formula & symmetry & theory & result \\
\hline
RhReAs2Te2 & Pc, #7 & HSE06 & theoretical least direct gap 1.08 eV; theoretical band gap with spin-orbit coupling 0.52 eV \\
ThW2Al20 & Fd-3m & r²SCAN & density 4.91 g/cm³; energy above competing phases 20 meV/atom; cohesive energy 4.22 eV/atom; states at Fermi level 0.45 per eV per atom \\